First-principles data

Within rev-vdW-DF2//r²SCAN+rVV10, the reaction O-Al(iBu)2* + NH3 → O-Al(iBu)(NH2)* + isobutane (co-reactant's ligand exchange; following O-H* + Al(iBu)3 → O-Al(iBu)2* + isobutane; the grafted Al is bonded to one O and one OH of the surface) on α-cristobalite SiO2(101) with 4.9 single silanols per nm² (1.63 nm² cell) (remark: r2SCAN+rVV10 missed its lab check on barriers; a barrierless path may exist) is found to have an activation energy from the adsorbed state of 0.85 eV, a saddle-point energy relative to the reactant asymptote of -0.23 eV and a reverse barrier from the adsorbed products of 0.46 eV.